| Formula | Symmetry | System | Method | Remark | Result |
|---|---|---|---|---|---|
| BaCaZr2O6 | Pmm2 | - | PBEsol | - | calculated band gap 3.36 eV |
| YH2F | P4/mmm | at 1.5 gigapascals | vdW-DF-C09 | - | calculated band gap 2.34 eV |
| half-Heusler TaFeSb | - | (001) biaxial strain, ε = -1% | PBEsol | - | volume 16.8 Å³/atom |
| Si2N2O | Cmc2_1 | (001) biaxial strain, ε = -0.8% | PBEsol | - | longest distance from O to its first shell of neighbours 1.630 Å; strain normal to the (001) plane 0.186 % |
| CuO | P6_3/mmc | at 2 gigapascals | r²SCAN+rVV10 | doubtful | density of states within about 0.4 eV of the Fermi level 0.856 states/eV per atom |
| WAs | I41md | on the lattice of NbAs | PBEsol | - | density of states within about 0.2 eV of the Fermi level 0.690 states/eV per atom; mean Fermi velocity 3.805 10⁵ m/s |
| Co2Au3In3 | P3m1 | +3% [0001] uniaxial strain | rVV10 | - | lattice constant a 3.864 Å; lattice constant c 13.33 Å; density 10.14 g/cm³; mean distance to the nearest neighbour 2.651 Å; shortest distance from Au to its first shell of neighbours 2.487 Å; longest distance from Au to its first shell of neighbours 3.128 Å |
| YInTe2Cl2 | - | 2D form | PBEsol | - | hole mass (harmonic mean over directions) 0.711 m_e |